1. amorphous Ga-Zn oxide (Ga:Zn = 5:1), Zn atom (bonded to 4 O; 2.94 Å from the defect) at interstitial H (charge -1; as H on metal; nearest metals Ga at 1.7 Å, Ga at 2.0 Å, Ga at 2.5 Å, Zn at 2.9 Å and Ga at 3.1 Å): LAK on r²SCAN geometries (remark: such values missed their lab check; a learned potential made the glass; usually not the lowest form at this charge) ⁶⁷Zn quadrupole coupling C_Q (eQV_zz/h) -23.8 MHz
2. amorphous InGaZnO4, Zn atom (bonded to 4 O at 1.92 to 2.04 Å), defect-free, quenched sample 3: LAK on r²SCAN geometries (remark: such values missed their lab check; a learned potential made the glass) ⁶⁷Zn quadrupole coupling C_Q (eQV_zz/h) 18.2 MHz
3. In-Ga-Zn oxide (amorphous, 3:1:2 metal atomic ratio), Zn atom (bonded to 5 O at 2.00 to 2.17 Å), defect-free, quenched sample 3: r²SCAN with semicore states (remark: such values missed their lab check; a learned potential made the glass; the sign means little, as η is near 1) ⁶⁷Zn quadrupole coupling C_Q (eQV_zz/h) -18.1 MHz
4. amorphous Ga-Zn oxide (Ga:Zn = 1:2), Zn atom (bonded to 4 O at 1.92 to 2.11 Å), defect-free, quenched sample 1: LAK on r²SCAN geometries (remark: such values missed their lab check; a learned potential made the glass) ⁶⁷Zn quadrupole coupling C_Q (eQV_zz/h) 20.9 MHz
5. In-Ga-Zn oxide (amorphous, 2:2:1 metal atomic ratio), Zn atom (bonded to 4 O at 1.99 to 2.05 Å), defect-free, quenched sample 7: LAK on r²SCAN geometries (remark: such values missed their lab check; a learned potential made the glass) ⁶⁷Zn quadrupole coupling C_Q (eQV_zz/h) 13.2 MHz
6. indium zinc oxide (amorphous, 1 In per 5 Zn), Zn atom (bonded to 5 O at 1.94 to 2.41 Å), defect-free, quenched sample 2: HSE06 on r²SCAN geometries (remark: such values missed their lab check; a learned potential made the glass; the sign means little, as η is near 1) ⁶⁷Zn quadrupole coupling C_Q (eQV_zz/h) -23.0 MHz
7. gallium zinc oxide (amorphous, 1 Ga per 5 Zn), Zn atom (bonded to 4 O; 2.52 Å from the defect) at interstitial H (charge +1; as a hydroxyl; nearest metals Zn at 2.4 Å, Zn at 2.5 Å, Zn at 2.5 Å, Zn at 2.6 Å and Zn at 2.6 Å): r2SCAN meta-GGA (remark: such values missed their lab check; a learned potential made the glass; the sign means little, as η is near 1) ⁶⁷Zn quadrupole coupling C_Q (eQV_zz/h) -25.1 MHz, η (EFG) 0.93
8. amorphous In-Ga-Zn oxide (In:Ga:Zn = 1:1:2), Zn atom (bonded to 4 O at 1.91 to 2.08 Å), defect-free, quenched sample 4: HSE06 on r²SCAN geometries (remark: such values missed their lab check; a learned potential made the glass; the sign means little, as η is near 1) ⁶⁷Zn quadrupole coupling C_Q (eQV_zz/h) -25.7 MHz
9. amorphous Ga-Zn oxide (Ga:Zn = 1:1), Zn atom (bonded to 4 O; 2.74 Å from the defect) at an O vacancy (charge 0; the missing O was bonded to 1 Ga and 3 Zn; nearest metals Ga at 1.6 Å, Zn at 1.8 Å, Zn at 2.5 Å, Zn at 2.7 Å and Ga at 3.6 Å): r2SCAN meta-GGA (remark: such values missed their lab check; a learned potential made the glass) ⁶⁷Zn quadrupole coupling C_Q (eQV_zz/h) 25.2 MHz, η (EFG) 0.74
10. amorphous In-Ga-Zn oxide (In:Ga:Zn = 1:1:4), Zn atom (bonded to 4 O; 3.22 Å from the defect) at an O vacancy holding two H (charge 0; as two H on metals; the missing O was bonded to 4 Zn; nearest metals Zn at 1.9 Å, Zn at 2.0 Å, Zn at 2.1 Å, Zn at 2.1 Å and Zn at 3.7 Å): LAK on r²SCAN geometries (remark: such values missed their lab check; a learned potential made the glass; includes a lasting rearrangement of the glass) ⁶⁷Zn quadrupole coupling C_Q (eQV_zz/h) -20.0 MHz
11. indium zinc oxide (amorphous, 2 In per 1 Zn), Zn atom (bonded to 4 O; 3.42 Å from the defect) at an O vacancy (charge 0; the missing O was bonded to 3 In; nearest metals In at 1.4 Å, In at 2.1 Å, In at 2.4 Å, In at 3.3 Å and In at 3.3 Å): LAK on r²SCAN geometries (remark: such values missed their lab check; a learned potential made the glass) ⁶⁷Zn quadrupole coupling C_Q (eQV_zz/h) 26.0 MHz
12. amorphous In-Ga-Zn oxide (In:Ga:Zn = 1:4:1), Zn atom (bonded to 4 O at 1.92 to 2.28 Å), defect-free, quenched sample 1: r²SCAN with semicore states (remark: such values missed their lab check; a learned potential made the glass) ⁶⁷Zn quadrupole coupling C_Q (eQV_zz/h) 34.7 MHz
13. indium zinc oxide (amorphous, 1 In per 3 Zn), Zn atom (bonded to 4 O; 3.59 Å from the defect) at an O vacancy holding one H (charge -1; as H on metal; the missing O was bonded to 1 In and 3 Zn; nearest metals Zn at 1.5 Å, Zn at 1.8 Å, In at 2.0 Å, Zn at 2.5 Å and Zn at 3.1 Å): HSE06 on r²SCAN geometries (remark: such values missed their lab check; a learned potential made the glass; it may ionize in a larger cell; metals trap two of the electrons, and in HSE06 such forms are almost never as stable as charge +1) ⁶⁷Zn quadrupole coupling C_Q (eQV_zz/h) 24.7 MHz
14. In-Ga-Zn oxide (amorphous, 1:3:6 metal atomic ratio), Zn atom (bonded to 4 O at 1.93 to 2.09 Å), defect-free, quenched sample 2: LAK on r²SCAN geometries (remark: such values missed their lab check; a learned potential made the glass) ⁶⁷Zn quadrupole coupling C_Q (eQV_zz/h) 24.4 MHz
15. In-Ga-Zn oxide (amorphous, 2:1:2 metal atomic ratio), Zn atom (with a share of the trapped electrons; neighbours O at 1.97, 1.99 and 2.43 Å; nearest metal Zn at 2.42 Å; 3.52 Å from the defect) at interstitial H (charge -1; as a hydroxyl; nearest metals Zn at 2.6 Å, In at 2.7 Å, In at 2.7 Å, In at 2.8 Å and Zn at 3.0 Å): LAK on r²SCAN geometries (remark: such values missed their lab check; a learned potential made the glass; metals trap two of the electrons, and in HSE06 such forms are almost never as stable as charge +1; includes a lasting rearrangement of the glass; the sign means little, as η is near 1) ⁶⁷Zn quadrupole coupling C_Q (eQV_zz/h) 32.4 MHz, η (EFG) 0.87
16. In-Ga-Zn oxide (amorphous, 2:3:1 metal atomic ratio), Zn atom (bonded to 5 O at 1.99 to 2.22 Å), defect-free, quenched sample 2: r²SCAN with semicore states (remark: such values missed their lab check; a learned potential made the glass) ⁶⁷Zn quadrupole coupling C_Q (eQV_zz/h) 28.2 MHz
17. In-Ga-Zn oxide (amorphous, 2:1:1 metal atomic ratio), Zn atom (bonded to 5 O; 3.41 Å from the defect) at interstitial H (charge -1; as H on metal; nearest metals Ga at 1.7 Å, Ga at 1.7 Å, Ga at 2.8 Å, Ga at 3.1 Å and Zn at 3.3 Å): r2SCAN meta-GGA (remark: such values missed their lab check; a learned potential made the glass; usually not the lowest form at this charge) ⁶⁷Zn quadrupole coupling C_Q (eQV_zz/h) -39.4 MHz, η (EFG) 0.37
18. In-Ga-Zn oxide (amorphous, 5:1:3 metal atomic ratio), Zn atom (bonded to 4 O; 3.45 Å from the defect) at an O vacancy (charge +2; the missing O was bonded to 1 Ga and 2 Zn; nearest metals Zn at 2.4 Å, Ga at 2.5 Å, Zn at 2.7 Å, Zn at 3.0 Å and Zn at 3.4 Å): HSE06 on r²SCAN geometries (remark: such values missed their lab check; a learned potential made the glass; includes a lasting rearrangement of the glass) ⁶⁷Zn quadrupole coupling C_Q (eQV_zz/h) 25.8 MHz
19. In-Ga-Zn oxide (amorphous, 4:2:3 metal atomic ratio), Zn atom (bonded to 4 O; 3.51 Å from the defect) at interstitial H (charge -1; as a hydroxyl; nearest metals Ga at 2.3 Å, Zn at 2.5 Å, Zn at 2.5 Å, Zn at 2.5 Å and Ga at 2.6 Å): LAK on r²SCAN geometries (remark: such values missed their lab check; a learned potential made the glass; it may ionize in a larger cell; metals trap two of the electrons, and in HSE06 such forms are almost never as stable as charge +1) ⁶⁷Zn quadrupole coupling C_Q (eQV_zz/h) -28.0 MHz
20. In-Ga-Zn oxide (amorphous, 3:2:1 metal atomic ratio), Zn atom (bonded to 5 O; 3.95 Å from the defect) at an O vacancy (charge +2; the missing O was bonded to 4 In; nearest metals In at 2.4 Å, In at 2.6 Å, In at 2.6 Å, In at 2.7 Å and Ga at 3.8 Å): HSE06 on r²SCAN geometries (remark: such values missed their lab check; a learned potential made the glass) ⁶⁷Zn quadrupole coupling C_Q (eQV_zz/h) 18.9 MHz
21. indium zinc oxide (amorphous, 5 In per 1 Zn), Zn atom (bonded to 4 O at 1.89 to 2.08 Å), defect-free, quenched sample 1: HSE06 on r²SCAN geometries (remark: such values missed their lab check; a learned potential made the glass) ⁶⁷Zn quadrupole coupling C_Q (eQV_zz/h) -17.8 MHz
22. In-Ga-Zn oxide (amorphous, 5:1:6 metal atomic ratio), Zn atom (bonded to 4 O; 2.30 Å from the defect) at an O vacancy holding one H (charge -1; as H on metal; the missing O was bonded to 1 In, 1 Ga and 2 Zn; nearest metals Zn at 1.9 Å, Ga at 1.9 Å, In at 2.2 Å, Zn at 2.3 Å and Zn at 3.4 Å): LAK on r²SCAN geometries (remark: such values missed their lab check; a learned potential made the glass; it may ionize in a larger cell; metals trap two of the electrons, and in HSE06 such forms are almost never as stable as charge +1) ⁶⁷Zn quadrupole coupling C_Q (eQV_zz/h) 35.2 MHz
23. amorphous In-Zn oxide (In:Zn = 1:2), Zn atom (bonded to 4 O; 3.58 Å from the defect) at an O vacancy (charge +2; the missing O was bonded to 3 In and 1 Zn; nearest metals In at 2.3 Å, Zn at 2.5 Å, In at 2.7 Å, In at 3.2 Å and In at 3.3 Å): HSE06 on r²SCAN geometries (remark: such values missed their lab check; a learned potential made the glass; the sign means little, as η is near 1) ⁶⁷Zn quadrupole coupling C_Q (eQV_zz/h) -25.0 MHz
24. amorphous In-Ga-Zn oxide (In:Ga:Zn = 2:1:3), Zn atom (bonded to 4 O; to 3 O without the defect; 2.38 Å from the defect) at interstitial H (charge -1; as a hydroxyl; nearest metals Zn at 2.4 Å, Ga at 2.5 Å, In at 2.7 Å, In at 2.7 Å and In at 2.7 Å): r2SCAN meta-GGA (remark: such values missed their lab check; a learned potential made the glass; metals trap two of the electrons, and in HSE06 such forms are almost never as stable as charge +1; includes a lasting rearrangement of the glass) ⁶⁷Zn quadrupole coupling C_Q (eQV_zz/h) -12.8 MHz, η (EFG) 0.66